Computed values

Rh2Pt9Au (P4/mmm) by r²SCAN => N(EF) with SOC 1.26 per eV per atom
monoclinic lutetium oxysulfate (C2/c) by HSE06 => calculated Eg (direct) 7.32 eV, bandgap calculated with spin–orbit coupling (SOC) 7.20 eV
orthorhombic barium indium arsenide (BaInAs) (Pnma) by r2SCAN+rVV10 => G-modulus 24.9 GPa, elastic modulus 61.9 GPa, Poisson's coefficient ν 0.24, ρ 5.73 g/cm3, inverse volume compressibility 40.1 GPa, universal anisotropy index A^U 0.09
orthorhombic intermetallic Ta3Rh2Pt3 (Immm) by r²SCAN => bandgap calculated with spin–orbit coupling (SOC) 0.00 eV